Relaxed structures from a DFT study of MeOH adsorbed on GaN(0001), with H on three in four of the top Ga atoms

They can include metastable forms and reference structures, such as a clean host or a free molecule. Learned potentials proposed many of the starting structures, and made any amorphous part.

A slab (CGa48H22N48O), relaxed in r2SCAN+rVV10 with the first 57 atoms held:
120
Lattice="11.0056 0 0 -5.5028 9.5311 0 0 0 28" pbc="T T F"
H 1.828 0.011 5
H -0.904 1.589 5
H 1.828 3.166 5
H 7.331 3.188 5
H 4.598 4.766 5
H 7.331 6.343 5
H 1.828 6.365 5
H -0.904 7.943 5
H 1.828 9.52 5
N 7.339 0.003 6.02
N 4.586 1.589 5.953
N 10.085 1.589 6.02
N 1.836 3.18 6.02
N 7.339 3.174 6.02
N -0.917 4.766 5.953
N 4.582 4.766 6.02
N -3.667 6.357 6.02
N 1.836 6.351 6.02
N -0.921 7.943 6.02
N 4.586 7.943 5.953
N -3.667 9.528 6.02
Ga 3.708 0.068 6.603
Ga 0.917 1.589 6.64
Ga 6.341 1.589 6.603
Ga 3.708 3.109 6.603
Ga -1.795 3.245 6.603
Ga 0.839 4.766 6.603
Ga 6.42 4.766 6.64
Ga -1.795 6.286 6.603
Ga 3.708 6.422 6.603
Ga 0.917 7.943 6.64
Ga 6.341 7.943 6.603
Ga 3.708 9.463 6.603
N 3.668 0 8.559
N 9.171 0 8.559
N 0.917 1.589 8.559
N 6.42 1.589 8.559
N -1.834 3.177 8.559
N 3.668 3.177 8.559
N 0.917 4.766 8.559
N 6.42 4.766 8.559
N -1.834 6.354 8.559
N 3.668 6.354 8.559
N -4.586 7.943 8.559
N 0.917 7.943 8.559
Ga 1.834 0 9.197
Ga 7.337 0 9.197
Ga -0.917 1.589 9.197
Ga 4.586 1.589 9.197
Ga 1.834 3.177 9.197
Ga 7.337 3.177 9.197
Ga -0.917 4.766 9.197
Ga 4.586 4.766 9.197
Ga -3.668 6.354 9.197
Ga 1.834 6.354 9.197
Ga -0.917 7.943 9.197
Ga 4.586 7.943 9.197
N 1.83 0.007 11.133
N -0.909 1.59 11.131
N 1.826 3.177 11.137
N 7.338 3.184 11.134
N -0.916 4.767 11.148
N 4.593 4.765 11.133
N 7.339 6.348 11.134
N 1.827 6.355 11.136
N -0.912 7.938 11.134
N 1.829 9.527 11.133
N 4.585 1.59 11.166
N 4.586 7.941 11.164
Ga 9.158 0.027 11.768
Ga 0.917 1.592 11.824
Ga 6.449 1.592 11.771
Ga 3.648 3.204 11.773
Ga 9.172 3.169 11.784
Ga 0.922 4.767 11.804
Ga 6.422 4.768 11.817
Ga 3.651 6.328 11.77
Ga -1.836 6.36 11.796
Ga -4.554 7.941 11.772
Ga 0.916 7.941 11.82
Ga -1.848 9.503 11.77
N 9.155 0.015 13.727
N 0.918 1.591 13.738
N 6.441 1.589 13.742
N 3.655 3.202 13.735
N 9.169 3.157 13.715
N 6.421 4.767 13.733
N 3.662 6.33 13.731
N -1.84 6.369 13.737
N -4.561 7.945 13.735
N 0.918 7.945 13.733
N -1.849 9.513 13.731
N 0.927 4.769 13.752
Ga 4.579 1.591 14.002
Ga 4.586 7.941 13.999
Ga -0.923 4.763 14.219
Ga 7.341 3.195 14.43
Ga 1.821 0.025 14.487
Ga -0.9 1.588 14.468
Ga 1.816 3.167 14.49
Ga 4.612 4.765 14.485
Ga 7.337 6.34 14.473
Ga 1.824 6.371 14.47
Ga -0.899 7.94 14.47
Ga 1.824 9.505 14.486
H 7.342 0.013 16.036
H 10.056 1.553 16.02
H 1.851 3.177 16.042
H 7.44 3.218 16.006
H 4.594 4.76 16.036
H 7.334 6.349 16.029
H 1.871 6.38 16.024
H -0.916 7.968 16.022
H -3.66 9.52 16.037
O -1.165 4.472 16.188
H -1.987 3.958 16.329
H 0.112 5.735 17.167
C -0.843 5.256 17.363
H -1.616 6.004 17.53
H -0.753 4.577 18.209

A slab (CGa48H22N48O), relaxed in r2SCAN+rVV10 with the first 57 atoms held:
120
Lattice="11.0056 0 0 -5.5028 9.5311 0 0 0 28" pbc="T T F"
H 1.828 0.011 5
H -0.904 1.589 5
H 1.828 3.166 5
H 7.331 3.188 5
H 4.598 4.766 5
H 7.331 6.343 5
H 1.828 6.365 5
H -0.904 7.943 5
H 1.828 9.52 5
N 7.339 0.003 6.02
N 4.586 1.589 5.953
N 10.085 1.589 6.02
N 1.836 3.18 6.02
N 7.339 3.174 6.02
N -0.917 4.766 5.953
N 4.582 4.766 6.02
N -3.667 6.357 6.02
N 1.836 6.351 6.02
N -0.921 7.943 6.02
N 4.586 7.943 5.953
N -3.667 9.528 6.02
Ga 3.708 0.068 6.603
Ga 0.917 1.589 6.64
Ga 6.341 1.589 6.603
Ga 3.708 3.109 6.603
Ga -1.795 3.245 6.603
Ga 0.839 4.766 6.603
Ga 6.42 4.766 6.64
Ga -1.795 6.286 6.603
Ga 3.708 6.422 6.603
Ga 0.917 7.943 6.64
Ga 6.341 7.943 6.603
Ga 3.708 9.463 6.603
N 3.668 0 8.559
N 9.171 0 8.559
N 0.917 1.589 8.559
N 6.42 1.589 8.559
N -1.834 3.177 8.559
N 3.668 3.177 8.559
N 0.917 4.766 8.559
N 6.42 4.766 8.559
N -1.834 6.354 8.559
N 3.668 6.354 8.559
N -4.586 7.943 8.559
N 0.917 7.943 8.559
Ga 1.834 0 9.197
Ga 7.337 0 9.197
Ga -0.917 1.589 9.197
Ga 4.586 1.589 9.197
Ga 1.834 3.177 9.197
Ga 7.337 3.177 9.197
Ga -0.917 4.766 9.197
Ga 4.586 4.766 9.197
Ga -3.668 6.354 9.197
Ga 1.834 6.354 9.197
Ga -0.917 7.943 9.197
Ga 4.586 7.943 9.197
N 1.831 0.008 11.131
N -0.909 1.589 11.133
N 4.586 1.59 11.148
N 1.839 3.17 11.137
N 7.33 3.18 11.134
N 4.59 4.76 11.136
N 7.335 6.348 11.133
N 1.83 6.36 11.133
N -0.911 7.947 11.134
N 1.828 9.53 11.135
N -0.916 4.766 11.166
N 4.584 7.943 11.164
Ga 9.154 0.026 11.772
Ga 0.92 1.59 11.825
Ga 6.426 1.59 11.796
Ga 3.667 3.181 11.804
Ga 9.154 3.151 11.771
Ga 0.95 4.761 11.774
Ga 6.419 4.764 11.82
Ga 3.655 6.326 11.77
Ga -1.846 6.381 11.771
Ga -4.556 7.945 11.769
Ga 0.918 7.946 11.817
Ga -1.842 9.528 11.784
N 9.16 0.023 13.735
N 0.918 1.59 13.739
N 6.436 1.591 13.737
N 9.163 3.155 13.731
N 0.946 4.766 13.736
N 6.422 4.768 13.733
N 3.651 6.336 13.732
N -1.844 6.373 13.742
N -4.565 7.936 13.727
N 0.918 7.945 13.734
N -1.851 9.519 13.715
N 3.667 3.187 13.752
Ga -0.912 4.761 14.002
Ga 4.584 7.943 13.999
Ga 4.586 1.582 14.219
Ga -0.903 7.955 14.431
Ga 1.826 0.015 14.468
Ga -0.889 1.589 14.488
Ga 1.834 3.156 14.49
Ga 7.326 3.191 14.47
Ga 4.605 4.765 14.471
Ga 7.319 6.332 14.486
Ga 1.821 6.376 14.485
Ga 1.821 9.524 14.474
H 10.074 1.59 16.037
H 1.825 3.192 16.042
H 7.359 3.192 16.023
H 4.59 4.81 16.025
H -3.66 6.365 16.037
H 1.825 6.358 16.036
H -0.934 8.052 16.007
H -3.682 9.486 16.02
H 1.831 9.526 16.03
O 4.454 1.228 16.188
H 4.419 0.259 16.329
H 4.923 2.962 17.165
C 4.979 1.896 17.362
H 6.011 1.594 17.528
H 4.345 1.638 18.209

A slab (CGa48H22N48O), relaxed in r2SCAN+rVV10 with the first 57 atoms held:
120
Lattice="11.0056 0 0 -5.5028 9.5311 0 0 0 28" pbc="T T F"
H 1.828 0.011 5
H -0.904 1.589 5
H 1.828 3.166 5
H 7.331 3.188 5
H 4.598 4.766 5
H 7.331 6.343 5
H 1.828 6.365 5
H -0.904 7.943 5
H 1.828 9.52 5
N 7.339 0.003 6.02
N 4.586 1.589 5.953
N 10.085 1.589 6.02
N 1.836 3.18 6.02
N 7.339 3.174 6.02
N -0.917 4.766 5.953
N 4.582 4.766 6.02
N -3.667 6.357 6.02
N 1.836 6.351 6.02
N -0.921 7.943 6.02
N 4.586 7.943 5.953
N -3.667 9.528 6.02
Ga 3.708 0.068 6.603
Ga 0.917 1.589 6.64
Ga 6.341 1.589 6.603
Ga 3.708 3.109 6.603
Ga -1.795 3.245 6.603
Ga 0.839 4.766 6.603
Ga 6.42 4.766 6.64
Ga -1.795 6.286 6.603
Ga 3.708 6.422 6.603
Ga 0.917 7.943 6.64
Ga 6.341 7.943 6.603
Ga 3.708 9.463 6.603
N 3.668 0 8.559
N 9.171 0 8.559
N 0.917 1.589 8.559
N 6.42 1.589 8.559
N -1.834 3.177 8.559
N 3.668 3.177 8.559
N 0.917 4.766 8.559
N 6.42 4.766 8.559
N -1.834 6.354 8.559
N 3.668 6.354 8.559
N -4.586 7.943 8.559
N 0.917 7.943 8.559
Ga 1.834 0 9.197
Ga 7.337 0 9.197
Ga -0.917 1.589 9.197
Ga 4.586 1.589 9.197
Ga 1.834 3.177 9.197
Ga 7.337 3.177 9.197
Ga -0.917 4.766 9.197
Ga 4.586 4.766 9.197
Ga -3.668 6.354 9.197
Ga 1.834 6.354 9.197
Ga -0.917 7.943 9.197
Ga 4.586 7.943 9.197
N 1.829 0.006 11.131
N -0.913 1.581 11.137
N 1.83 3.17 11.133
N 7.334 3.184 11.133
N 4.59 4.771 11.135
N 1.835 6.361 11.134
N 7.331 6.351 11.134
N -0.91 7.941 11.133
N 4.584 7.943 11.148
N 1.837 9.524 11.136
N 4.587 1.59 11.164
N -0.918 4.765 11.166
Ga 9.168 0.004 11.804
Ga 0.915 1.587 11.825
Ga 6.451 1.587 11.77
Ga 9.159 3.147 11.774
Ga 3.655 3.205 11.772
Ga 0.948 4.768 11.771
Ga 6.417 4.767 11.817
Ga 3.665 6.349 11.796
Ga -1.852 6.378 11.771
Ga -4.579 7.947 11.784
Ga 0.92 7.943 11.82
Ga -1.851 9.507 11.769
N 0.915 1.588 13.739
N 6.445 1.595 13.732
N 3.654 3.198 13.735
N 9.157 3.152 13.735
N 0.94 4.762 13.731
N 6.418 4.766 13.733
N 3.659 6.341 13.737
N -1.845 6.372 13.742
N 0.915 7.942 13.733
N -4.566 7.95 13.715
N -1.839 9.51 13.727
N 9.164 0.007 13.752
Ga 4.587 1.59 13.999
Ga -0.916 4.758 14.003
Ga 4.591 7.939 14.217
Ga 7.32 6.348 14.431
Ga 1.826 0.015 14.468
Ga -0.899 1.577 14.49
Ga 1.82 3.153 14.488
Ga 7.325 3.2 14.485
Ga 4.599 4.773 14.474
Ga 1.828 6.371 14.47
Ga -0.889 7.947 14.486
Ga 1.825 9.514 14.471
H 7.298 0.019 16.025
H -0.926 1.606 16.042
H 1.841 3.19 16.037
H 7.338 3.187 16.036
H 4.592 4.767 16.03
H 1.81 6.343 16.023
H 7.252 6.421 16.006
H -0.931 7.941 16.036
H -3.623 9.521 16.02
O 4.963 7.875 16.188
H 5.819 7.421 16.328
H 3.232 8.341 17.171
C 4.123 7.752 17.362
H 3.862 6.707 17.519
H 4.668 8.16 18.212
